Calculated properties

Ir2Mg8Pd [Immm] by DFT (r2SCAN) => imaginary part of the interband dielectric function at 3 eV 13, imaginary part of the interband dielectric function at 5 eV 3.1
Hf2N4Sc3 [C2/m] by DFT (r2SCAN) => imaginary part of the interband dielectric function at 0.5 eV 46, imaginary part of the interband dielectric function at 0.75 eV 27, imaginary part of the interband dielectric function at 1 eV 21, imaginary part of the interband dielectric function at 1.25 eV 16, imaginary part of the interband dielectric function at 1.5 eV 15, imaginary part of the interband dielectric function at 2 eV 15
CoHfRhTi [F-43m] by DFT (r2SCAN) => imaginary part of the interband dielectric function at 0.5 eV 73, imaginary part of the interband dielectric function at 0.75 eV 41, imaginary part of the interband dielectric function at 1 eV 27, imaginary part of the interband dielectric function at 1.25 eV 20, imaginary part of the interband dielectric function at 1.5 eV 18, imaginary part of the interband dielectric function at 2 eV 18
Cu4PdSb [F-43m] by DFT (r2SCAN) => imaginary part of the interband dielectric function at 0.5 eV 118, imaginary part of the interband dielectric function at 0.75 eV 39, imaginary part of the interband dielectric function at 1 eV 33, imaginary part of the interband dielectric function at 1.25 eV 26, imaginary part of the interband dielectric function at 1.5 eV 23, imaginary part of the interband dielectric function at 2 eV 22
CoNb5 [Cmmm] by DFT (r2SCAN) => imaginary part of the interband dielectric function at 3 eV 19, imaginary part of the interband dielectric function at 5 eV 16
ordered Mg0.5Zn0.5Ag3 [P4/mmm] by DFT (r2SCAN) => imaginary part of the interband dielectric function at 0.5 eV 52, imaginary part of the interband dielectric function at 0.75 eV 13, imaginary part of the interband dielectric function at 1 eV 6.0, imaginary part of the interband dielectric function at 1.25 eV 3.3, imaginary part of the interband dielectric function at 1.5 eV 2.1, imaginary part of the interband dielectric function at 2 eV 1.4
Mg2PdIn [P4/mmm] by DFT (r2SCAN) => imaginary part of the interband dielectric function at 3 eV 10, imaginary part of the interband dielectric function at 5 eV 3.0
CuSn [Pnma] by DFT (r2SCAN) => imaginary part of the interband dielectric function at 0.5 eV 101, imaginary part of the interband dielectric function at 0.75 eV 60, imaginary part of the interband dielectric function at 1 eV 48, imaginary part of the interband dielectric function at 1.25 eV 44, imaginary part of the interband dielectric function at 1.5 eV 34, imaginary part of the interband dielectric function at 2 eV 29
C12Li [P6/mmm] by r2SCAN+rVV10 => imaginary part of the interband dielectric function at 3 eV 2.5, imaginary part of the interband dielectric function at 5 eV 3.3
BRh3Sc [Pm-3m] by DFT (r2SCAN) => imaginary part of the interband dielectric function at 3 eV 16, imaginary part of the interband dielectric function at 5 eV 9.2
MgRuAl11 [C2/m] by DFT (r2SCAN) => imaginary part of the interband dielectric function at 0.5 eV 149, imaginary part of the interband dielectric function at 0.75 eV 91, imaginary part of the interband dielectric function at 1 eV 73, imaginary part of the interband dielectric function at 1.25 eV 59, imaginary part of the interband dielectric function at 1.5 eV 45, imaginary part of the interband dielectric function at 2 eV 35
Mg9SrZn2 [I4_1/amd] by DFT (r2SCAN) => imaginary part of the interband dielectric function at 3 eV 5.3, imaginary part of the interband dielectric function at 5 eV 1.2